According to HSE, a neutral O interstitial in HfPtCuIn in F-43m (32-atom cell, from the pure elements) (remark: doubtful: it includes the strain energy of another functional's geometry) has a formation energy of -1.0 eV.
According to PET-OMat-S (machine-learned potential), RhCo4 in I4/mmm has a formation energy of 0.0 eV/atom.
According to HSE, Y substituting for Hf (12-fold site) in Hf5Te4 in I4/m (20% Y) has a density of states within about 0.4 eV of the Fermi level of 0.556 states/eV per atom.
At the r²SCAN level, the (100) surface of AgSnBi in I4mm (8.4 Å film) shows a work function of 4.1 eV.
According to r²SCAN, a Ni₂RuY₃(110) slab in P4/mmm (9.4 Å film) has a density of states within about 0.2 eV of the Fermi level of 0.645 states/eV per atom.
According to GGA-PBEsol, Ba₃Ni₂O₆ in I4/mmm has a net magnetic moment of 0.2 μB/atom.
According to r²SCAN, a CuSbSe(100) slab in Pmn2₁ (5.7 Å film) has a surface energy of 0.4 J/m2.
At the HSE level, a Pb₂STe(112̄0) slab in R3m (8.5 Å film) shows a calculated smallest direct gap of 1.971 eV.